Computed values

N2TaZr(110) slab (P4/mmm, #123) by r²SCAN -> surface energy 1.35 J/m2
CaCu4Zn8 (I4/mmm) by r²SCAN -> bulk modulus 99 GPa
AlIr2Sc2 (Immm, #71) by r²SCAN -> shear modulus 50 GPa, Young's modulus 136 GPa
Heusler Co2GaMn(210) slab (Fm-3m, #225) by r²SCAN -> surface energy 2.12 J/m2
NaNbS6 (Cc, #9) by HSE -> computed band gap 2.50 eV
As4CdIn4S (R3m, #160), nickel interstitial (Ni_i) by the study of a defect (r2SCAN+rVV10, against HSE06's band edges) -> defect's formation energy in mid-gap, under the growth that favours it 1.31 eV, interstitial's formation energy in mid-gap, from its element 1.10 eV
AlIn7Sb8 (F-43m, #216), germanium atom occupying an antimony lattice site (Ge_Sb) by a hydrogen-like model (on r2SCAN+rVV10's band mass) (remark: a hydrogen-like estimate) -> defect's acceptor level, above the valence-band top 0.03 eV, defect's deepest level, from the nearer band edge 0.03 eV
AgCa2Cu(001) slab (Amm2, #38) by r²SCAN -> surface energy 0.53 J/m2
TaRuB (Pmma), (001) surface, slab: large by BEEF-vdW, on RPBE's structures -> adsorption energy of CO by BEEF-vdW -1.84 eV
AsBi23Ge2O40 (P1, #1) by r2SCANh -> formation energy -1.33 eV/atom
MgV2Ru3 (P-3m1), (10-11) surface by r²SCAN -> surface energy 2.73 J/m2
La2OSc2 (P-3m1, #164) by r²SCAN -> magnetic moment 0.00 μB/atom
Ba2NpNbO6 (C2/m), (100) surface by r²SCAN -> surface energy 0.95 J/m2
Y2Rh3Ga (R-3m) by r²SCAN -> elongation of the equilibrium shape 1.03, flatness of the equilibrium shape 1, share of the equilibrium shape on its main form of face 18 %, mean surface energy of the equilibrium shape 1.635 J/m², formation energy of a 5 nm particle -0.683 eV per atom, sphericity of the equilibrium shape 0.98
NZr3(10-12) slab (P63/mmc, #194) by r²SCAN -> surface energy 1.86 J/m2
Ag5Ga (C2/m) by r2SCAN+rVV10 -> bulk modulus 109 GPa
Ca2HgZnSe4 (I-42m) by r²SCAN -> bulk modulus 43 GPa
Ta2MoS6 (P63/m) by r2SCAN+rVV10 -> volume 18.9 Å³/atom
α-B2MnO4 by r2SCAN+U -> formation energy -2.51 eV/atom
InPSeZn (R3m, #160) by r2SCAN+rVV10 -> density 4.99 g/cm³, energy above competing phases 19 meV/atom, cohesive energy 3.21 eV/atom
Hf2SbSc (I-4, #82) by r2SCAN+rVV10 -> density 9.70 g/cm³, energy above competing phases 73 meV/atom, cohesive energy 5.64 eV/atom, states at Fermi level 0.79 per eV per atom
Ca3CdTi8F40 (Cm) by PBE0 -> formation energy -3.60 eV/atom
Al2Ir (Pnma, #62), neutral iridium vacancy (V_Ir) by r²SCAN -> change of the net moment by a vacancy 0.00 μB
Li2PRbSe4 (I-42m, #121) by DD-r2SCANH with spin-orbit coupling -> excess of the least direct gap over the band gap by DD-r2SCANH 0.00 eV